First-principles data

Q: What does r²SCAN give for monoclinic Bi2ScGaO6 (P21/c)?
A: The Sc quadrupolar coupling magnitude is 3.12 MHz, the max. NQR freq. (Sc) is 0.634 MHz, the EFG tensor eigenvalue Vzz for Ga is -0.46 ×10²¹ V/m², the ηQ(Ga) is 1, the Ga quadrupolar coupling magnitude is 1.90 MHz and the max. NQR freq. (Ga) is 1.09 MHz.

Q: What does r2SCAN with spin–orbit coupling give for Na5Li3Ti2S8 (C2/c)?
A: The VB spin splitting is 0.00 meV, the valence-band spin-splitting strength αv is 0.00 eV Å, the conduction-electron spin splitting is 0.00 meV and the coefficient α of the linear-in-k spin splitting in the conduction band is 0.00 eV Å.

Task: estimate the r²SCAN result for tetragonal Ca4LaPd5 (P4/mmm).
Answer: real part of the dielectric function at 633 nm -9.5 and imaginary part of the dielectric function at 633 nm 11

Task: estimate the r2SCAN+rVV10 shifted to the HSE06 gap result for orthorhombic InAlP2Se8 (P222).
Answer: na(589 nm) 2.54, refractive index along the b axis at 589 nm 2.54 and refractive index along the c axis at 589 nm 2.42